| Crystal | Space group | Case | Method | Average displacement of first-nearest-neighbor atoms away from the defect site [angstrom] | Maximum host-atom displacement Δr_max [angstrom] |
|---|---|---|---|---|---|
| InAl3N4 | P3m1 | neutral Al-on-In antisite, 32-atom cell | PBE | -0.192 | 0.244 |
| monoclinic hafnium zirconium titanium oxide (HfZrTi2O8) | No. 6 | neutral V_O (site 5 of 8), calculated in a cell of 24 atoms | PBE | 0.028 | 0.195 |
| C15 MgZn2 | - | neutral Zn_Mg, calculated in a cell of 24 atoms | r²SCAN | -0.011 | 0.060 |
| hexagonal perovskite Cl3CsMg | - | neutral V_Cl, calculated in a cell of 30 atoms | PBE | -0.036 | 0.106 |